DFT results

Eu₃B₂O₆ (C2/c) | r2SCAN and HSE06 | centre of the most intense infrared absorption band 1206 1/cm | highest infrared intensity among the vibrational modes 1989 km/mol | combined IR intensity of all vibrational modes 8245 km/mol | highest polar longitudinal optical phonon frequency 1334 1/cm
Sn₂BeMgP₄ (I-4) | r2SCAN (remark: signs depend on the cell's orientation) | r63 (ionic) 0.29 pm/V | r41 (ionic) 0.59 pm/V | r13 (ionic) 0.05 pm/V | r51 (ionic) 0.05 pm/V
BiYS₃ (P2₁/m), holes in the valence band | r2SCAN + spin-orbit coupling | thermoelectric power (TEP) at 900 K with doping of 1e+18 per cubic centimetre 636 μV/K | thermoelectric power (TEP) at 900 K with doping of 1e+19 per cubic centimetre 438 μV/K | thermoelectric power (TEP) at 900 K with doping of 1e+20 per cubic centimetre 248 μV/K | thermoelectric power (TEP) at 900 K with doping of 1e+21 per cubic centimetre 107 μV/K
Bi₄Au₃La₃ (I-43d), holes in the valence band | HSE06 + spin-orbit coupling | thermoelectric power (TEP) at room temperature with doping of 1e+18 per cubic centimetre 596 μV/K | thermoelectric power (TEP) at room temperature with doping of 1e+19 per cubic centimetre 399 μV/K | thermoelectric power (TEP) at room temperature with doping of 1e+20 per cubic centimetre 214 μV/K | thermoelectric power (TEP) at room temperature with doping of 1e+21 per cubic centimetre 69 μV/K
Pb₂Te₃ (C2/c) | r2SCAN+rVV10 | volume 34.0 Å³ per atom
Lu2GeO5 (Pnma), at 600 K | r2SCAN | lattice thermal conductivity κ_L of an individual 100 nm crystallite along the a axis 2.4 W/m-K | lattice thermal conductivity κ_L of an individual 100 nm crystallite along the b axis 4.3 W/m-K | lattice thermal conductivity along the c axis within a single 100 nm grain 2.6 W/m-K
MoGdSr₂O₆ (P2₁/c) | r2SCAN+U | energy above the convex hull 10 meV/atom | density 6.14 g cm⁻³
RuTaP (Pnma) | r2SCAN | DOS at the Fermi level (SOC included) 0.21 per eV per atom | cohesion energy calculated with SO coupling 6.51 eV/atom